Calculations on Ca<sub>3</sub>Ag in P-6m2 with LDA (VWN) yield a mean density of states in a window of roughly ±0.2 eV centred on E<sub>F</sub> of 0.900 states/eV per atom.
Calculations on SrNb<sub>2</sub>Cu<sub>2</sub> in I4/mmm (same cell size and shape as SrNb<sub>2</sub>Ir<sub>2</sub>) with LDA yield a mean density of states in a window of roughly ±0.2 eV centred on E<sub>F</sub> of 1.557 states/eV per atom.
With HSE12, we obtain for YLaSi<sub>2</sub> in Amm2 (same cell size and shape as CaLaSi<sub>2</sub>) a mean density of states in a window of roughly ±0.2 eV centred on E<sub>F</sub> of 0.497 states/eV per atom and a Fermi-surface average of v<sub>F</sub> of 4.119 10⁵ m/s.
With r²SCAN+SOC, we obtain for La<sub>2</sub>Zn<sub>3</sub>Ge in Pmm2 a mean density of states in a window of roughly ±0.2 eV centred on E<sub>F</sub> of 0.833 states/eV per atom.
Calculations on Ti2Rh2Co3Ni in Fmmm with mBEEF yield a mean density of states in a window of roughly ±0.2 eV centred on E<sub>F</sub> of 0.742 states/eV per atom.
With optB88-vdW, we obtain for Sc<sub>3</sub>NiCu<sub>2</sub> in P4/mmm a mean density of states in a window of roughly ±0.2 eV centred on E<sub>F</sub> of 0.771 states/eV per atom.
Calculations on CaZn<sub>3</sub>Al in I4mm (at a pressure of 2 GPa) with PBEsol+D3(BJ) yield a mean density of states in a window of roughly ±0.2 eV centred on E<sub>F</sub> of 0.410 states/eV per atom.
Calculations on Sr<sub>5</sub>Al in R32 with GGA-PBEsol (remark: doubtful: the average over energy may be far from the value at the Fermi level itself, and can even change the other way) yield a mean density of states in a window of roughly ±0.2 eV centred on E<sub>F</sub> of 1.275 states/eV per atom.
Calculations on HfTaNbC<sub>3</sub> in Imm2 (-1.5% axial strain in the [100] direction) with GGA-PBEsol yield a mean density of states in a window of roughly ±0.2 eV centred on E<sub>F</sub> of 0.299 states/eV per atom, a ΔE vs. the undeformed cell of 4.106 meV per atom and a σ<sub>uniaxial</sub> (tensile > 0) of -7.782 GPa.
Calculations on RuCuAl<sub>6</sub> in Fm-3m with HSE (remark: doubtful) yield a mean density of states in a window of roughly ±0.2 eV centred on E<sub>F</sub> of 0.272 states/eV per atom.
Calculations on ScGeO in P4/nmm with vdW-DF3-opt2 (remark: doubtful) yield a mean density of states in a window of roughly ±0.2 eV centred on E<sub>F</sub> of 0.387 states/eV per atom.
Calculations on HfTi<sub>4</sub>Mn in C2/m with HSE yield a mean density of states in a window of roughly ±0.2 eV centred on E<sub>F</sub> of 0.453 states/eV per atom, a shear modulus (VRH average) of 81.72 GPa, an aggregate Young's modulus Y (VRH) of 204.0 GPa, a Voigt-Reuss-Hill Poisson ratio ν<sub>VRH</sub> of 0.248, an aggregate compressional wave velocity V<sub>P</sub> of 5.875 km s⁻¹ and a S-wave velocity of the polycrystalline material of 3.400 km s⁻¹.
With r²SCAN, we obtain for TiNi<sub>5</sub> in Cmmm (-2% axial strain in the [001] direction) a mean density of states in a window of roughly ±0.2 eV centred on E<sub>F</sub> of 1.029 states/eV per atom, a ΔE vs. the undeformed cell of 2.096 meV per atom and a σ<sub>uniaxial</sub> (tensile > 0) of -3.020 GPa.
With HSE, we obtain for Ca<sub>2</sub>Ni<sub>3</sub>As in R-3m (same cell size and shape as Ca<sub>2</sub>Rh<sub>3</sub>As) a mean density of states in a window of roughly ±0.2 eV centred on E<sub>F</sub> of 0.582 states/eV per atom.
Calculations on Ge3Si6C in R3m with vdW-DF yield a mean density of states in a window of roughly ±0.2 eV centred on E<sub>F</sub> of 0.047 states/eV per atom.
With MS1, we obtain for Ti3Co2Cu in P-3m1 a mean density of states in a window of roughly ±0.2 eV centred on E<sub>F</sub> of 0.563 states/eV per atom, a spin polarisation in the vicinity of the Fermi level of 23.82 % and a maximum local spin moment of 1.478 Bohr magnetons.